Computed values

Task: estimate the PBEsol (partly with r2SCAN force constants) + T-matrix and Boltzmann transport result for Ni_{B} in BN (boron nitride) (No. 216) (charge q = 0, 2S = 3, n_def = 1×10²⁰ cm⁻³) (remark: the same calculation in r2SCAN missed its lab check; leaves out scattering by the defect's spin or reorientation; from a small supercell, whose images affect the defect strongly).
Answer: κ_L reduction at 300 K 57 % and increase in thermal resistivity at 300 K 1.5 m K/kW

Task: estimate the ωB97M-V/C-PCM//B3LYP-D4 result for aqueous-phase Si–O bond scission in the SiO2 cluster model Si(OH)2F-OSiH3 by HF in the presence of HCl (explicit solvation by 3 extra waters, 1 molar etchant in preassociated form, associative channel) (remark: this method missed its lab check; in ωB97M-V/SMD it lies below a neighboring minimum, so is no barrier from that side).
Answer: free energy of the third transition state (Si-O bond breaking) with respect to the isolated reactants at 25 °C 28.6 kJ/mol

Q: What does binary-encounter-Bethe (BEB) theory on Hartree-Fock orbitals with an ωB97M-V threshold give for gaseous WCl2Br2 (name: dibromodichlorotungsten) (remark: not checked against measurements; Hartree-Fock's electronic state may differ from DFT's)?
A: The total ionisation cross section σ_ion for 10 eV electrons is 0.316 Å², the total ionisation cross section σ_ion for 12 eV electrons is 0.705 Å², the total ionisation cross section σ_ion for 15 eV electrons is 2.60 Å², the total ionisation cross section σ_ion for 20 eV electrons is 7.17 Å², the total ionisation cross section σ_ion for 30 eV electrons is 12.8 Å² and the total ionisation cross section σ_ion for 50 eV electrons is 17.1 Å².

Task: estimate the RPBE//rev-vdW-DF2 result for Ti6O (P-31c) (remark: not checked against measurements).
Answer: heat of formation at 298 K from solid titanium and O2 gas at 1 bar, with harmonic phonons -0.756 eV per atom

Task: estimate the r2SCAN-D4//PBE0-D3(BJ) result for the gas-phase reaction La(NMe2)3 → LaH(NMe2)2 + MeN=CH2 (remark: not checked against measurements).
Answer: molar enthalpy of reaction, Δ_rH_m, at 298 K 193.9 kJ/mol

Task: estimate the ωB97M-V//ωB97X-D3(BJ) result for the gas-phase dissociative electron attachment e⁻ + RuO3 → RuO2⁻ + O (remark: not checked against measurements; unsure, as CCSD(T) disagrees).
Answer: 0 K thermochemical threshold energy 1.61 eV

Q: What does RPBE on r2SCAN+rVV10 geometries give for one Li atom on a substrate-free 1H-WSe2 single layer with an isolated Se vacancy in the upper atomic plane of Se (remark: the same calculation in r2SCAN+rVV10 missed its lab check; the path crosses beside the opening)?
A: The E_TS − E_free atom for penetration through the sheet is 1.86 eV and the energy relative to an adatom on the pristine sheet at the transition state for passing through is 2.55 eV.

Task: estimate the DD-r2SCAN result for Ga on Si's site next to interstitial Mn in diamond cubic Si (Fd-3m) (in its lowest form at each charge).
Answer: charge-state transition level (+/0) referenced to the VBM 0.76 eV, shift per unit pressure of the (+1/0) defect level measured from the valence band edge, E_T − E_V -20 meV/GPa and ∂(E_CBM − ε(+1/0))/∂P 3 meV/GPa

Task: estimate the DFT-LDA result for magnesium and titanium co-doped AlN, rocksalt phase, at 4.17% and 4.17% of the cation sites, respectively (unstressed, disorder represented by a single Al44Mg2Ti2N48 quasirandom cell) (remark: the same calculation in HSE06 missed its lab check).
Answer: calculated band-gap energy (counting any defect levels) 1.6 eV

Task: estimate the r2SCAN meta-GGA result for an interstitial O2 molecule in amorphous In-Ga-Zn oxide (In:Ga:Zn = 2:1:2) (at a site beside a void where it rests at charge 0 as a triplet O2 molecule, with O bonded to Zn at 2.45 Å, and O bonded to no metal) (remark: a learned potential made the glass; not checked against measurements, and a related check on crystals missed; one site in one model; includes a lasting rearrangement of the glass).
Answer: effective correlation energy U 0.22 eV

Q: What does r2SCAN meta-GGA give for off-center Cl on Al's site in HfAl (No. 63)?
A: The point-defect relaxation volume from a 192-site supercell calculation is 3.1 Å³, the minimum interatomic distance between the defect atom and Hf is 2.41 Å and the off-centre displacement of the Cl defect atom from its site is 0.79 Å.

Q: What does r2SCAN+rVV10//rev-vdW-DF2 give for the reaction Cu(P(CH3)3)(acac)* → Cu(acac)* + P(CH3)3* on Al-terminated θ-CuAl2(001) (acac: acetylacetonate) (remark: this method puts whole depositions too far uphill; a bond is so stretched that an adsorbate may be little more than its pieces; the surface itself rearranges)?
A: The reaction energy E_rxn, non-interacting separate adsorbates is 0.12 eV.

Q: What does r2SCAN+rVV10//rev-vdW-DF2 give for Pt(CH2)(CH3)(ads) → Pt(CH3)(ads) + CH2(ads) on PtSi(011) with Si termination, axes b < a < c (remark: this method puts whole depositions too far uphill)?
A: The reaction energy E_rxn, non-interacting separate adsorbates is 0.00 eV.

Task: estimate the B2GP-PLYP-D3(BJ)//ωB97X-D3(BJ) result for gaseous Te(vinyl)2 (name: divinyltellurium) (remark: not checked against measurements).
Answer: vertical ionization energy 7.73 eV and adiabatic ionization energy 7.60 eV

Task: estimate the transition-state theory on optB88-vdW//r2SCAN+rVV10 result for the reaction [C6H6N]* + Ru(PhEt)(Et-chd) → [C6H6N]Ru(PhEt)* + Et-chd (Ru(PhEt)(Et-chd) = (1-ethyl-1,4-cyclohexadiene)(ethylbenzene)ruthenium) at a full inhibitor layer of aniline (bound by aniline → C6H6N* + ½ H2; 4.5 per nm²) on clean (100) surface of TiN (lateral cell area 1.78 nm², under 10 Pa of gas) (remark: not checked against measurements; from a constrained structure, not a true saddle; its electronic state is in doubt; with estimated vibrations).
Answer: log10(k/s⁻¹) from the adsorbed state at 250 °C -46.7

Q: What does r2SCAN meta-GGA give for normal-density amorphous SiO2 prepared by bond switching with a single Ga interstitial (q = +2, midgap Fermi level, mean over the most stable site in each supercell) (remark: not checked against measurements; the glass is a bond-switching model)?
A: The incorporation energy with respect to bulk Ga is 4.04 eV and the E_sol (ref. free Ga atom) is 1.20 eV.

Task: estimate the r2SCAN-D4//ωB97X-D3(BJ) result for the gas-phase atomization of GeI to Ge + I (remark: not checked against measurements; an atom's spin-orbit lowering may be too small).
Answer: ΔE_diss(0 K) 3.02 eV

Q: What does B2GP-PLYP-D3(BJ)//ωB97X-D3(BJ) give for the gas-phase dissociative ionization e⁻ + InHCl2 → InHCl + Cl⁺ + 2 e⁻ (remark: not checked against measurements)?
A: The 0 K thermochemical threshold energy is 16.75 eV.

Q: What does HISS give for V_O near the HfSiO4/Si(001) interface (amorphous HfSiO4 side, 0.4 Å from Si/HfSiO4 interface 1 at the upper Si(001) face, site with 1 Hf and 1 Si as bonded neighbors) (remark: one site in one model; shallow levels aren't counted; a lower structure may be missing)?
A: The stable charge state at the Si VBM is 2 e and the q(E_F = E_C), Si is 0.00 e.

Q: What does transition-state theory on r2SCAN+rVV10 give for the reaction Hacac → acac* + H* (by O-H scission; Hacac = acetylacetone (enol)) on W(110) (clean surface) (lateral cell area 1.13 nm², under 10 Pa of gas) (remark: this method missed its lab check on sticking probabilities; with estimated vibrations)?
A: The log10 of the frequency factor for reaction of the adsorbed molecule in s⁻¹ at 250 °C is 13.2 and the log10(k/s⁻¹) from the adsorbed state at 250 °C is 4.5.

Q: What does r2SCAN ΔSCF on r2SCAN+rVV10 geometries give for a Cl atom (in Cl5Ta; bonded to Ta, and to Si of the surface) of reacted TaCl5 (inserted into a surface Si-O bond) on dried a-SiO2 slab with a free OH coverage of 1.4 nm⁻² and strained Si exposed at the surface (adsorbed at an areal density of 0.69/nm²) (remark: not checked against measurements; one small patch, and a learned potential made the glass; the surface is metastable, as it has a lower form; other products may be lower)?
A: The Cl 2p3/2 BE shift (ref. average of the inequivalent Ta-bonded Cl atoms in TaCl5 gas) is 0.17 eV, the initial-state part of the Cl 2p3/2 shift (relative to Cl bonded to Ta in gaseous TaCl5, the mean over its unlike such atoms) is 0.51 eV and the final-state (screening) part of the Cl 2p3/2 shift (relative to Cl bonded to Ta in gaseous TaCl5, the mean over its unlike such atoms) is -0.34 eV.

Q: What does PBE0-D3(BJ)//ωB97X-D3(BJ) give for the gas-phase ion-pair formation e⁻ + AcOnBu → nBu⁺ (rearranged) + OAc⁻ + e⁻ (parent molecule: butyl acetate) (remark: not checked against measurements)?
A: The 0 K thermochemical threshold energy is 7.60 eV.

Task: estimate the r2SCAN+rVV10 result for titanium-doped Hf0.5Zr0.5O2 in the polar Pca2_1 phase, Ti on 12.5% of cation sites ((001) film with ε_xx = ε_yy = 0% in the film plane, one quasirandom Hf14Zr14Ti4O64 supercell, monodomain, index 1 for the long axis, index 3 for the polarization direction relative to fluorite) (remark: not checked against measurements).
Answer: d33,eff of a clamped film along the film normal -6.26 pm/V

Q: What does transition-state theory on optB88-vdW//r2SCAN+rVV10 give for the reaction Hf(OtBu)4 → C16H35HfO4* + H* (by C-H scission; Hf(OtBu)4 = tetrakis(tert-butoxo)hafnium) at a full inhibitor layer of 3-hexyne (bound by hexyne → C6H9* + ½ H2; 3.2 per nm²), less one molecule per cell, on bare Ru(0001) (1.57 nm² cell, gas at 10 Pa) (remark: not checked against measurements; with estimated vibrations)?
A: The Arrhenius activation energy referenced to the adsorbed state at 250 °C is 1.43 eV, the log10(k/s⁻¹) from the adsorbed state at 250 °C is -2.4, the log10(k_rev/s⁻¹) at 250 °C is 5.6 and the log10 of the reactive uptake coefficient at 250 °C is -13.5.

Task: estimate the r2SCAN meta-GGA result for an In atom (neighbours O at 2.06, 2.15, 2.23, 2.25, 2.27 and 2.33 Å; nearest metal Ga at 2.96 Å; 2.87 Å from the defect) at interstitial H (charge 0; as H on metal; nearest metals Zn at 1.7 Å, Ga at 2.2 Å, Ga at 2.7 Å, In at 2.9 Å and Zn at 3.2 Å) in amorphous InGaZnO4 (cooled at 3 K/ps) (remark: a learned potential made the glass; this form is never the stable one in HSE06).
Answer: integrated s spin density within the atom's PAW sphere -0.002 electrons, atomic p spin population (PAW sphere) -0.002 electrons and n_d↑ − n_d↓ in the atom's PAW sphere 0.000 electrons

Q: What does r2SCAN+rVV10 give for regular gallium-oxygen bond near the interface of amorphous Al2O3 on amorphous In3GaZn2O8 (0.4 Å into the amorphous Al2O3 from interface 1, total charge 0, reaction: Ga-O + HF → Ga-F + H-O) (remark: one path at one site in one model; the end is hardly a minimum; not checked against measurements)?
A: The reverse energy barrier is 0.02 eV and the reaction energy (negative = exothermic) is 0.22 eV.

Task: estimate the transition-state theory on r2SCAN+rVV10 result for the reaction Si-C + HF → Si-F + H-C of one molecule with one Si-C bond in non-crystalline SiC hydrogenated to 42 at.% H (cell formula Si40C44H60) (reaction at Si having 1 Si–H and 3 Si–C bonds, cleaving a representative 1.95 Å bond to C that is 4-fold coordinated by Si at 108°, 109° and 110° to the cleaved bond) (remark: not checked against measurements; the glass is a bond-switching model; the highest of 2 saddles; a higher saddle may lie on the way; no tunnelling or back reaction).
Answer: pre-exponential factor including the ZPE term at 25 °C (log10 of the value in s⁻¹) 13.2, log10 of the reaction rate constant k in s⁻¹ at 400 °C, starting from the molecular precursor state beside the bond -2.7, decadic logarithm of the rate in s⁻¹, normalised per bond, with the dissolved molecules in equilibrium with 1 bar of gas at 400 °C -8.8, pre-exponential factor including the ZPE term at 400 °C (log10 of the value in s⁻¹) 12.5, log10 of the reaction rate constant k in s⁻¹ at 900 °C, starting from the molecular precursor state beside the bond 3.5 and decadic logarithm of the rate in s⁻¹, normalised per bond, with the dissolved molecules in equilibrium with 1 bar of gas at 900 °C -2.8

Q: What does HSE06 on r2SCAN geometries give for an O atom (bonded to 2 In and 1 Zn; to 2 In and 2 Zn without the defect; 2.73 Å from the defect) at an O vacancy holding two H (charge 0; as two H on metals; the missing O was bonded to 1 In, 1 Ga and 2 Zn; nearest metals Ga at 1.9 Å, Zn at 2.1 Å, Zn at 2.1 Å, In at 2.4 Å and Zn at 3.3 Å) in a-In–Ga–Zn–O with cation ratio In:Ga:Zn = 2:1:3 (remark: such values missed their lab check; a learned potential made the glass)?
A: The ¹⁷O quadrupole coupling constant (C_Q) is 5.19 MHz.

Q: What does r2SCAN+rVV10 give for a substrate-free HfO2 film with a thickness of 8 cation layers, cut parallel to the (101) plane of the polar Pca21 crystal (slab at -1.5% equibiaxial strain, polar axis along [001], coverage of 1 OH⁻ (positive face) and 1 H⁺ (negative face) per 35 Å²) (remark: not checked against measurements)?
A: The surface energy γ (mean of both faces, relative to the equally strained crystal and free H2O at 0 K) is 1.5 J/m^2, the energy relative to the bulk monoclinic (P21/c) phase without strain and free H2O at 0 K is 478.3 meV per cation and the relative energy of the identically strained bulk counterpart (unstrained monoclinic P21/c bulk taken as zero) is 65.0 meV per cation.

Q: What does CCSD(T)//ωB97X-D3(BJ) give for dissociative electron attachment to gas-phase CHF2CF2CH2F giving CHF2CF2CH2⁻ (a weakly bound complex of fragments) + F (parent molecule: 1,1,2,2,3-pentafluoropropane) (remark: not checked against measurements)?
A: The 0 K thermochemical threshold energy is 2.54 eV.

Q: What does transition-state theory on rev-vdW-DF2//r2SCAN+rVV10 give for the reaction [C6H5O]* + MoCl5 → Cl* + [C6H5O]MoCl4* at a full inhibitor layer of phenol (bound by phenol → C6H5O* + ½ H2; 2.6 per nm²) on Mo(110) (clean surface) (lateral cell area 1.54 nm², under 10 Pa of gas) (remark: not checked against measurements; each molecule is taken to wait as the bound ion; the adsorbed precursor is ionized, so this holds only at about one per cell; the product can fall back, so it assumes a further step that takes 1 s; with estimated vibrations)?
A: The log10 of the net turnover frequency in s⁻¹ at 250 °C, neglecting competing reactions is -11.4, the log10 of the net turnover frequency in s⁻¹ at 400 °C, neglecting competing reactions is -12.0 and the log10 of the net turnover frequency in s⁻¹ at 550 °C, neglecting competing reactions is -12.4.

Q: What does r2SCAN+rVV10 give for a zero-bias (short-circuit) FE-Hf0.5Zr0.5O2(001) (Pca2_1) capacitor with two LaO-terminated LaNiO3(001) contacts (8 cation planes thick, ordered alloy, cubic perovskite LaNiO3 strained to fit the film, abrupt single-domain model, polarization counted from cubic fluorite, planes counted from the interface that the polarization points away from) (remark: not checked against measurements; the electrode is strained by up to 6.2%; an electrode reconstructed)?
A: The avg. cation Bader charge, cation plane no. 7 is 2.67 e and the avg. cation Bader charge, cation plane no. 8 is 2.65 e.